Task: estimate the DFT (PBEsol) result for NiTiSrAs<sub>2</sub> (space group I-4m2).
Answer: formation energy -0.9 eV per atom

Q: What does DFT (r2SCAN) give for Cd2Sn2Bi3Sb (space group C2)?
A: The formation energy is 0.0 eV per atom.

Task: estimate the hybrid DFT (HSE06) result for ordered CdSiP<sub>1.5</sub>As<sub>0.5</sub> (space group C2).
Answer: formation energy -0.3 eV per atom

Q: What does MS-PBEl give for TaHf<sub>3</sub>SiGe (space group Aem2)?
A: The formation energy is -0.6 eV per atom.

Task: estimate the DFT (r2SCAN) result for IrTiSr (space group P4/nmm).
Answer: formation energy -0.6 eV per atom

Q: What does DFT (r2SCAN) give for Y6P5As (space group C2/m)?
A: The formation energy is -1.9 eV per atom.

Task: estimate the hybrid DFT (HSE06) result for Ti8Al2CN3O2 (space group Cm) (remark: doubtful: it includes the strain energy of another functional's geometry).
Answer: formation energy -1.7 eV per atom

Q: What does TM give for ZnCu<sub>2</sub>SiS<sub>3</sub>Te (space group Cm) (remark: doubtful: it includes the strain energy of another functional's geometry)?
A: The formation energy is -0.4 eV per atom.